EAM (force field) run on NiCu4 in I4/m, on the lattice of PdCu4 finished: softest optical mode frequency at q = 0 (negative if unstable) = 129.2 cm^-1
r²SCAN run on NbCd₃ in Pm3̄m finished: softest optical mode frequency at q = 0 (negative if unstable) = 106.3 cm^-1
PBEsol+U run on TiF₃ in Pm3̄m finished: softest optical mode frequency at q = 0 (negative if unstable) = 185.9 cm^-1
PET-OMat-S (machine-learned potential) run on Zr₈Ni₃Ge in P422, with the lattice vectors of Zr₈Si₃Ge finished: softest optical mode frequency at q = 0 (negative if unstable) = 77.45 cm^-1
r²SCAN run on KNaSnF₆ in P312 finished: softest optical mode frequency at q = 0 (negative if unstable) = 62.37 cm^-1, average electronic part of the relative permittivity = 1.821, static refractive index n(0) averaged over directions = 1.349, optical birefringence (extraordinary minus ordinary) = -0.015
GGA-PBEsol run on In2GaAlP4 in P3m1, at 2 GPa finished: softest optical mode frequency at q = 0 (negative if unstable) = 44.24 cm^-1
MACE-MPA-0 (machine-learned potential) run on VO in P4/nmm, +1.5% shear strain between [100] and [001] (remark: doubtful: it relaxed to a cell whose proportions differ from the given one's by over 8%) finished: softest optical mode frequency at q = 0 (negative if unstable) = 78.14 cm^-1
r2SCAN+D3(BJ) run on B₂PAs in I4̄2d finished: softest optical mode frequency at q = 0 (negative if unstable) = 224.8 cm^-1, average electronic part of the relative permittivity = 9.101, static refractive index n(0) averaged over directions = 3.017
HSE run on VP4 in C2/c, -0.8% biaxial strain in the (100) plane finished: softest optical mode frequency at q = 0 (negative if unstable) = 120.8 cm^-1
GAM run on MgZnSi in F4̄3m, with the lattice vectors of MgZnGa finished: softest optical mode frequency at q = 0 (negative if unstable) = 134.8 cm^-1
LDA run on CsLiCdF6 in P312 finished: softest optical mode frequency at q = 0 (negative if unstable) = 57.24 cm^-1
GGA-PBEsol run on MnP-type PtGe in Pnma, +1.5% biaxial strain in the (001) plane finished: softest optical mode frequency at q = 0 (negative if unstable) = 38.43 cm^-1
r²SCAN run on CuBC₄N₄ in P4̄3m, -1.5% axial strain in the [001] direction finished: softest optical mode frequency at q = 0 (negative if unstable) = 80.91 cm^-1, average electronic part of the relative permittivity = 3.124, static refractive index n(0) averaged over directions = 1.767, optical birefringence (extraordinary minus ordinary) = -0.016
PET-OMat-S+D3(BJ) (machine-learned potential) run on HP1-SiS₂ in P2₁/c, +2.4% [010] uniaxial strain, lateral dimensions fixed finished: softest optical mode frequency at q = 0 (negative if unstable) = 79.58 cm^-1
HISS run on BaSrNb₂O₆ in Fm3̄m, 10 GPa finished: softest optical mode frequency at q = 0 (negative if unstable) = 99.79 cm^-1
MACE-MPA-0 (machine-learned potential) run on Mg₃RuGa₃Ge₂ in P6̄2m finished: softest optical mode frequency at q = 0 (negative if unstable) = 83.48 cm^-1
GGA-PBEsol run on Ga₃Sb₃Te₄Se₂ in P1̄, with the lattice vectors of Ga₃Bi₃Te₄Se₂ finished: softest optical mode frequency at q = 0 (negative if unstable) = -43.41 cm^-1
GGA-PBEsol run on Na₂AgAuSe₂ in P6̄m2 finished: softest optical mode frequency at q = 0 (negative if unstable) = 32.51 cm^-1
PET-MAD-S 1.6 (machine-learned potential) run on ZnO in P6₃mc, under biaxial strain of -0.5% in the (112̄0) plane finished: softest optical mode frequency at q = 0 (negative if unstable) = 29.64 cm^-1
GGA-PBEsol run on In2AlP3 in P3m1 finished: softest optical mode frequency at q = 0 (negative if unstable) = 48.95 cm^-1, orientation-averaged phonon thermal conductivity at 300 K = 30.55 W/(m K), κ_lat ⊥ c at 300 K = 33.24 W/(m K), c-axis phonon thermal conductivity κ_ph at T = 300 K = 25.16 W/(m K), directionally averaged lattice thermal conductivity at 300 K without isotope scattering = 30.64 W/(m K)
r²SCAN run on D022 TaPd₃ in I4/mmm, (001) in-plane biaxial strain of +3%, no out-of-plane cell relaxation finished: softest optical mode frequency at q = 0 (negative if unstable) = 94.58 cm^-1
GGA-PBEsol run on Sr₂CuO₂F in R3̄m finished: softest optical mode frequency at q = 0 (negative if unstable) = 59.38 cm^-1
r2SCAN+D3(BJ) run on alpha-oxygen (O), 4.5 GPa finished: softest optical mode frequency at q = 0 (negative if unstable) = 43.82 cm^-1
GGA-PBEsol run on AgMg2InO4 in I-42m finished: softest optical mode frequency at q = 0 (negative if unstable) = 63.44 cm^-1